Calculated properties

aqueous conversion of [Zr(OH)4(H2O)2] and C3H7NO3 into [Zr(C3H6NO3)(OH)3(H2O)] with elimination of 2 H2O, ligand, in any protonation state: L-serinate by ωB97M-V/SMD//B3LYP-D4 with no outer waters (remark: not checked against measurements, and ωB97M-V/SMD's mean absolute error on binding constants is 9.3 log units) → decimal logarithm of the equilibrium constant K at 25 °C 6.5, ΔG°_rxn(25 °C) -37.3 kJ mol⁻¹
formation of [TaO(C6H5O3)(OH)3]⁻ and 2 H2O from [TaO(OH)4(H2O)]⁻ and C6H6O3 in water, ligand, in any protonation state: maltolate by ωB97M-V/SMD//B3LYP-D4 with 12 explicit outer waters plus a DLPNO-CCSD(T) correction found without them (remark: not checked against measurements, and ωB97M-V/SMD's mean absolute error on binding constants is 2.5 log units) → decimal logarithm of the equilibrium constant K at 25 °C 8.9
formation of [Ta(C3H4O3)(OH)4]⁻ and 2 H2O from [TaO(OH)4(H2O)]⁻ and C3H6O3 in water, ligand, in any protonation state: L-lactate by LC-ωPBE-D3(BJ)/SMD//B3LYP-D4 with no outer waters (remark: not checked against measurements, and ωB97M-V/SMD's mean absolute error on binding constants is 9.3 log units) → decimal logarithm of the equilibrium constant K at 25 °C 13.0
aqueous [WO3(OH)]⁻ + C9H7NO ⇌ [WO2(C9H6NO)(OH)2]⁻, ligand, in any protonation state: 8-hydroxyquinolinate by ωB97M-V/SMD//B3LYP-D4 with no outer waters (remark: not checked against measurements, and ωB97M-V/SMD's mean absolute error on binding constants is 9.3 log units) → decimal logarithm of the equilibrium constant K at 25 °C 3.1, ΔG°_rxn(25 °C) -17.6 kJ mol⁻¹
aqueous equilibrium [MoO(OH)3(H2O)] + NO3⁻ + H⁺ ⇌ [MoO(NO3)(OH)2(H2O)2], ligand, in any protonation state: nitrate by PBE0-D3(BJ)/SMD//B3LYP-D4 with 12 explicit outer waters (remark: not checked against measurements, and ωB97M-V/SMD's mean absolute error on binding constants is 2.5 log units) → decimal logarithm of the equilibrium constant K at 25 °C -2.2
aqueous-phase ligand exchange between [Hf(C6H4O2)(OH)2(H2O)2] and C6H6O2 yielding [Hf(C6H4O2)2(H2O)3] + H2O, ligand, in any protonation state: catecholate by PBE0-D3(BJ)/SMD//B3LYP-D4 with no outer waters (remark: not checked against measurements, and ωB97M-V/SMD's mean absolute error on binding constants is 9.3 log units) → decimal logarithm of the equilibrium constant K at 25 °C 2.0
[TiO(OH)4]2- + C4H6O5 = [Ti(C4H3O5)(OH)3]2- + 2 H2O (aqueous), ligand, in any protonation state: L-malate by ωB97M-V/SMD//B3LYP-D4 with 12 explicit outer waters plus a DLPNO-CCSD(T) correction found without them (remark: not checked against measurements, and ωB97M-V/SMD's mean absolute error on binding constants is 2.5 log units) → decimal logarithm of the equilibrium constant K at 25 °C 12.7
aqueous-phase ligand exchange between [B(H2PO4)(OH)2(H2O)] and H3PO4 yielding [B(H2PO4)2(OH)(H2O)] + H2O, ligand, in any protonation state: phosphate by r²SCAN-D4/SMD//B3LYP-D4 with 12 explicit outer waters (remark: not checked against measurements, and ωB97M-V/SMD's mean absolute error on binding constants is 2.5 log units) → decimal logarithm of the equilibrium constant K at 25 °C -2.2